Simulation summary

With GGA-PBEsol, we obtain for TaW intermetallic in #65 (-3.6% biaxial strain parallel to (100), zero out-of-plane strain) (remark: without LO-TO splitting) a top optical phonon of 236 cm⁻¹.
Calculations on CdHgTe2 in R3m (-1.5% uniaxial strain along [1-100]) with Stillinger-Weber (force field) yield an energy relative to the unstrained cell of 1.126 meV/atom and a uniaxial stress, positive in tension of -0.704 GPa.
With TPSS, we obtain for sodium manganese trifluoride in #221 a mean electron mass of 0.56 electron masses.
With rVV10, we obtain for Si7C9 in #25 (at 2 GPa) a volume of 13.2 Å³ per atom.